DFT results

transition-state theory on rev-vdW-DF2//r2SCAN+rVV10 gives the reaction Mo(CO)6 → Mo(CO)5* + CO at a full inhibitor layer of trimethoxy(propyl)silane (bound by Si(nPr)(OMe)3 + H* → SiC5H13O2* + CH4O; 2.8 per nm²), less one molecule per cell, on amorphous SiO2 with 4.1 OH per nm² (1.45 nm² cell, gas at 10 Pa) (remark: not checked against measurements; one patch of a glass that a learned potential made; the slab has a lower form; with estimated vibrations) an Arrhenius activation energy Ea with the adsorbed state as initial state, T = 250 °C of 1.23 eV, a log10 of the rate constant from the adsorbed state in s⁻¹ at 250 °C of -0.2, a log10(k_rev/s⁻¹) at 250 °C of 7.7 and a lg of the reactive collision probability at the surface at 250 °C of -12.2.